pair of neutral As and Bi atoms in vacuum, lowest electronic state found, relative to the separate atoms; scalar-relativistic MP2 (remark: not checked against measurements); interatomic potential at 0.8 Å: 621.8 eV; interatomic potential at 0.9 Å: 381.5 eV; interatomic potential at 1 Å: 237.0 eV
*Mo(HF)(NH)F₂ → *Mo(NH)F₂ + *HF on β-Mo₂N(001) (Mo/N-terminated); rev-vdW-DF2 (remark: this method missed its lab check); activation energy from the adsorbed reactant: 0.40 eV
amorphous SiO2 of low density, reaction Si-O + HF → Si-F + H-O of one molecule with one Si-O bond, at one 1.62 Å bond picked for a low transition state, with the attacked Si bonded to 4 O, and the leaving O to 2 Si at an angle of 129° to the bond, before the molecule comes; r²SCAN+rVV10 (remark: the glass is a bond-switching model); net charge on the attacked Si by Bader partitioning: 3.26 e; Bader charge q(O) of the leaving atom: -1.63 e
amorphous HfO2 with 6.7 OH per nm², trimethoxy(phenyl)silane adsorbed, 1.19 nm² cell; transition-state theory on optB88-vdW//r²SCAN+rVV10 (remark: not checked against measurements; includes a surface proton's move; one patch of a glass that a learned potential made); Arrhenius desorption activation energy of the intact molecule at 250 °C: 1.56 eV; base-10 logarithm of the rate constant for desorption of the intact molecule in s⁻¹ at 150 °C: 3.1; base-10 logarithm of the rate constant for desorption of the intact molecule in s⁻¹ at 250 °C: 6.7; base-10 logarithm of the rate constant for desorption of the intact molecule in s⁻¹ at 350 °C: 9.1; base-10 logarithm of the rate constant for desorption of the intact molecule in s⁻¹ at 450 °C: 10.8